First-principles data

1. IrO2 [P42/mnm], V on Ir's site: optB86b-vdW on r2SCAN geometries (remark: not checked against measurements) heat of solution of vanadium (references: bulk V and bulk Ir) -4.61 eV
2. adsorbate-free amorphous Al2O3, ligand transfer O* + COF2 → O-COF* + F*, which hands F to a top Al atom (originally bonded to 3 O), 1.11 nm² cell: transition-state theory on RPBE//r2SCAN+rVV10 (remark: not checked against measurements; a higher saddle may lie on the way; one patch of a glass that a learned potential made; the saddle covers only a later part of the step) log10 k (k in s⁻¹) at 150 °C, starting from the adsorbed state 9.7, log10 k (k in s⁻¹) at 250 °C, starting from the adsorbed state 10.2, log10 k (k in s⁻¹) at 350 °C, starting from the adsorbed state 10.5
3. 3R-MoS2 [R3m], interstitial Pt, with the pure elements as reservoirs: rev-vdW-DF2 with HSE06 band edges (remark: a lower state may be missing; not checked against measurements) formation energy (E_F = E_g/2) 2.01 eV, stable charge state q at midgap E_F 0.00 e
4. epitaxial Al0.25Ga0.75N on GaN(0001) with no misfit strain relaxation, Ga atom (bonded to 3 N at 1.93 Å; 2.0 Å from the defect's centre; 6.2 Å into the GaN from the interface at the Ga face (0001) of GaN) at an N vacancy (charge +1; 6.2 Å into the GaN from the interface at the N face (000-1) of GaN) in a stack: HSE06 ΔSCF (remark: atoms' shifts narrowly missed their lab check; one small model of the interface; the alloy is an ordered stand-in) ΔE_B(Ga 2p) with respect to the mean E_B inside the GaN without the defect 0.62 eV
5. amorphous InGaZnO4 (cooled at 3 K/ps), Ga atom (bonded to 4 O; 3.60 Å from the defect) at an O vacancy with one H 2.4 Å away (charge -1; as H on metal; the missing O was bonded to 2 Ga and 1 Zn; the metals nearest to the vacant site are Zn at 1.4 Å, Ga at 1.4 Å, Ga at 2.0 Å, Zn at 3.4 Å and Zn at 3.7 Å): DFT (r2SCAN) (remark: such values missed their lab check; a learned potential made the glass; it may ionize in a larger cell; metals trap two of the electrons, and in HSE06 such forms are almost never as stable as charge +1) NQCC C_Q for Ga-71 30.2 MHz, quadrupole asymmetry parameter η 0.30
6. V_Mo in the near-interface region of amorphous SiO2 on a MoS2 monolayer, 3.1 Å into the monolayer MoS2 from interface 1, at a site bonded to 6 S: TASK (remark: one site in one model; includes a wider rearrangement of the stack; the carrier is trapped on other atoms nearby; a broken-symmetry spin state; the same calculation in HSE06 missed its lab check) Hubbard U of the defect level, U_eff, with q = 0 as the middle charge state 1.43 eV, Hubbard U of the defect level, U_eff, with q = -1 as the middle charge state 0.19 eV
7. bare RuO2(110), ordered monolayer of the amine C8H19N (R-NH2 → RNH2*, R = octyl), 2.55 molecules per nm², 1 per cell: rev-vdW-DF2 (remark: this kind of calculation missed its lab check; r2SCAN+rVV10's magnetism here may be an artefact; such tilts were far too large; without spin, though the layer may be magnetic) tilt angle of the tails relative to the surface normal 64 degrees
8. amorphous Ga-Zn oxide (Ga:Zn = 5:1), O atom (bonded to 3 Ga; 3.64 Å from the defect) at an O vacancy holding two H (charge +2; as one H on metal and a hydroxyl; the missing O was bonded to 3 Ga; nearest metals Ga at 1.6 Å, Ga at 2.6 Å, Ga at 3.0 Å, Ga at 3.3 Å and Ga at 3.3 Å): DFT (r2SCAN) (remark: not checked against measurements; a learned potential made the glass; without the cell's charged background, about 0.2 eV higher per unit of positive charge; with the core hole its sign may differ) initial-state O 1s binding energy relative to the average for oxygen in the defect-free film 0.14 eV, initial-state O 1s core-level shift (CLS) from the same atom's binding energy in the pristine structure 0.48 eV
9. reaction CH3* → CH2* + H* on Al/Co-terminated CoAl(110) with 7.7 CH3 per nm² preadsorbed, 0.91 nm² cell: optB88-vdW//rev-vdW-DF2 (remark: the same calculation in rev-vdW-DF2 missed its lab check on clean surfaces' barriers; the program warned about an electronic state) forward activation barrier from the adsorbed reactant 0.56 eV
10. a-In-Zn-O (cation ratio In:Zn = 1:1), hydroxyl's O at an O vacancy holding two H (charge +2): r2SCAN ΔSCF (remark: a learned potential made the glass; without the cell's charged background, about 0.2 eV higher per unit of positive charge; some sites aren't minima in HSE06; some sites include a lasting rearrangement of the glass) mean shift in O 1s core-electron binding energy (ΔCEBE) across 7 sites, measured from the oxygen average in the defect-free film 1.50 eV, O 1s core-level shift (CLS) from the mean O 1s BE of the defect-free film, minimum across 7 sites 1.31 eV, highest O 1s core-level shift among 7 sites, relative to the mean O 1s binding energy of the defect-free film 1.88 eV
11. hydrogen interstitial defect in a-In-Sn-O, In/Sn = 5/1, 155-atom sample no. 4: DD-PBE0 (remark: a learned potential made the glass; not checked against measurements) charge transition level ε(+1/-1) below the CBM using the lowest-energy site of each charge state (-1 state restricted to the hydride) -1.06 eV, depth of the thermodynamic transition level ε(+1/-1) below the CBM, using the most stable site for each charge -0.63 eV
12. amorphous phase of Y2Si2O7, reaction Si-O + HF → Si-F + H-O of one molecule with one Si-O bond, at one 1.57 Å bond picked for a low transition state, with the attacked Si bonded to 4 O, and the leaving O to 1 Si and 2 Y at angles of 125° and 140° to the bond, before the molecule comes: r2SCAN+rVV10 (remark: a learned potential made the glass) atoms-in-molecules (AIM) charge on the Si undergoing attack 3.24 e, Bader charge on the leaving O atom -1.56 e
13. [Sc(C6H4O2)2(H2O)2]⁻(aq), distorted octahedral, singlet, ligand bound by 4 phenolic O; ligand, in any protonation state: catecholate: ωB97M-V/SMD//B3LYP-D4 with no outer waters lowest Wiberg bond order from Sc to the ligand's phenolic O 0.49, highest Wiberg bond order from Sc to the ligand's phenolic O 0.56, Wiberg index of the scandium–water bond 0.28
14. monoclinic ZrO2 [P2_1/c, #14], fluorine–gallium defect pair (F(O)–Ga(Zr)), charge 0, on the O site with 3 Zr at 2.05 to 2.16 Å, atom: Ga with 5 O at 1.91 to 2.06 Å and 1 F at 2.32 Å, part of the defect: HSE06 ΔSCF on r2SCAN geometries (remark: such values missed their lab check, which had only other elements) Ga 2p core-level binding energy shift relative to substitutional Ga on the Zr site in charge state -1 0.41 eV
15. reaction Cu(P(CH3)3)(acac)* → Cu(P(CH3)3)* + acac* on Al-terminated θ-CuAl2(001) precovered with 10.9 Al per nm², 1.83 nm² cell, acac: acetylacetonate: rev-vdW-DF2 (remark: this method missed its lab check on clean surfaces' barriers; the saddle has no imaginary mode on a rigid slab; an earlier saddle may be higher; it binds differently on the clean surface; the clean surface's cell may differ in width; the clean surface's value is doubtful) transition-state energy relative to that on the clean surface, both referenced to the gas phase 0.52 eV
16. zinc-blende GaP, molybdenum at the gallium position (Mo(Ga)), net spin 1 μB at charge 0 and 0 μB at charge -1: DFT (r2SCAN) (remark: such values missed their lab check) energy released on relaxing charge state 0 from the equilibrium geometry of charge state -1 to its own 0.08 eV, Huang–Rhys factor in charge state 0, starting from the geometry of charge state -1 2.8, accepting-mode phonon energy ħΩ for charge state 0, along the 0/-1 configuration coordinate 24 meV, energy released on relaxing charge state -1 from the equilibrium geometry of charge state 0 to its own 0.08 eV, Huang–Rhys factor in charge state -1, starting from the geometry of charge state 0 2.8, accepting-mode phonon energy ħΩ for charge state -1, along the 0/-1 configuration coordinate 24 meV
17. cubic GaAs, gallium–gallium defect pair (Ga(As)–Ga(As)), charge -2, atom: As with 4 Ga at 2.40 to 2.46 Å, 3.9 Å from the defect: PBEsol ΔSCF on r2SCAN geometries (remark: such values missed their lab check; one k-point can split like atoms by about 0.3 eV) change in arsenic 3d binding energy from its perfect-crystal value -0.66 eV
18. rock-salt MgO, sodium at the magnesium position (Na(Mg)), charge -1, atom: O with 5 Mg at 2.00 to 2.09 Å and 1 Na at 2.22 Å, 2.2 Å from the defect: r2SCAN ΔSCF (remark: such values missed their lab check) change in oxygen 1s binding energy from its perfect-crystal value -0.81 eV, initial-state component of the oxygen 1s XPS chemical shift, referenced to the defect-free host -0.87 eV, final-state contribution to the O 1s core-level shift relative to the perfect crystal 0.06 eV
19. luzonite-type Ga0.75Al0.25As, sodium at the gallium position (Na(Ga)), an ordered alloy: DFT (r2SCAN) d_NN(Na–As) at q = 0 2.72 Å, off-centre displacement of the Na atom at charge 0 0.41 Å, d_NN(Na–As) at q = -1 2.65 Å, off-centre displacement of the Na atom at charge -1 0.39 Å
20. HfN [Fm-3m], dissolved Ge, rich limits set by the pure elements or spontaneous vacancies, ignoring other compounds: RPBE on r2SCAN geometries (remark: the same calculation in r2SCAN missed its lab check) Q (V_Hf mechanism, equilibrium, Hf-rich, from the most stable site) 5.14 eV, equilibrium activation energy Q for diffusion via N vacancies in the Hf-rich limit, measured from its lowest-energy site 3.23 eV, equilibrium activation energy Q for diffusion via Hf vacancies in the N-rich limit, measured from its lowest-energy site 2.98 eV, Q (V_N mechanism, equilibrium, N-rich, from the most stable site) 4.14 eV
21. reaction Al(CH3)2Cl* → Al(CH3)2* + Cl* on Al/Ni-terminated NiAl(110) precovered with 7.5 Cl per nm², 0.94 nm² cell: RPBE//rev-vdW-DF2 (remark: no saddle was found on the path) barrier along the proposed path, relative to the gas-phase reactant 2.36 eV, difference in the proposed energy profile's maximum, precovered minus clean surface, with the gas phase as energy zero 2.31 eV
22. Cl* on Si-terminated NbSi2(10-12) with CH3O* preadsorbed at a coverage of 7.8 nm⁻², 1.53 nm² cell: optB88-vdW//rev-vdW-DF2 (remark: the same calculation in rev-vdW-DF2 missed its lab check on clean surfaces; the surface itself rearranges; the layer rearranges into a higher form than its reference, and a lower one may exist) chemisorption or physisorption energy (negative if bound) -2.97 eV, change in adsorption energy relative to the clean surface (positive = weaker binding) 0.70 eV
23. bare anatase TiO2(101), C atom (bonded to 3 H and C; one of 2 alike) of intact adsorbed AlMe2(OiPr), coverage 0.86 per nm²: r2SCAN ΔSCF on r2SCAN+rVV10 geometries (remark: not checked against measurements) C 1s CLS (zero at C attached to 3 H and C in gas-phase Me2AlOiPr) -0.55 eV, initial-state part of the C 1s shift (relative to C bonded to 3 H and C in gaseous AlMe2(OiPr)) 0.60 eV, core-hole screening contribution to the C 1s shift relative to C bonded to 3 H and C in gaseous dimethylaluminium isopropoxide -1.15 eV
24. wurtzite GaN [P6_3mc, #186], iron–fluorine defect pair (Fe(Ga)–F(i)), net spin 3 μB at charge +1 and 4 μB at charge 0, in a metastable form at charge +1: hybrid DFT (HSE06) (remark: the same atoms are lower as another defect; the pair isn't bound at some charges; one charge would lose its carrier to a band; from an extrapolated curve; such barriers missed their lab check, and real ones can be far lower) classical barrier for hole capture at charge state 0 (configuration-coordinate diagram) 0.08 eV, Marcus hole-capture barrier, q = 0 0.09 eV